## OH-terminated monoclinic HfO₂(-111) (2.3 terminal and 2.3 bridging OH nm⁻²), reaction O-H* + MoCl5 → O-MoCl4* + HCl at a full inhibitor layer of (dimethylamino)trimethylsilane (bound by SiMe3(NMe2) + H* → SiC3H9* + C2H7N; 3.1 per nm²), less one molecule per cell,, 1.31 nm² periodic slab, gas held at 10 Pa
transition-state theory on optB88-vdW//r2SCAN+rVV10 results
remark: not checked against measurements; from a constrained structure, not a true saddle; the reference layer relaxed to a lower form; with estimated vibrations
Arrhenius activation energy of the reaction from the adsorbed state at 400 °C: 0.51 eV
log10 of the rate constant from the adsorbed state in s⁻¹ at 400 °C: 11.1
base-10 logarithm of the reactive sticking coefficient, 400 °C: -0.6